Simulation summary

Within DFT (PBEsol), PtPd$_{2}$NiSi$_{4}$ (space group Pm, #6) is found to have a formation energy of -0.64 eV per atom.